Simulation summary

Ba3PbPo3Te (Pm-3m)
functional: HSE06
theoretical minimum vertical gap between the valence and conduction bands: 1.72 eV

Cu3 F2 O6 Se2 (C2/m)
functional: a test of r²SCAN+U+rVV10's magnetic order (no splitting calculated)
remark: not an altermagnet
HSE06 mean altermagnetic band splitting: 0.000 eV